First-principles data

Ba₂PBr (R-3m, #166); r²SCAN+rVV10; shear modulus: 17.7 GPa; Young's modulus: 45 GPa
Ca2PI (R-3m); r²SCAN+rVV10; shear modulus: 25.1 GPa; Young's modulus: 61.8 GPa
NiAs-type BiRh; r2SCAN meta-GGA; shear modulus: 46 GPa; Young's modulus: 124 GPa
Sr₂SbBr (R-3m, #166); r²SCAN+rVV10; shear modulus: 16 GPa; Young's modulus: 40 GPa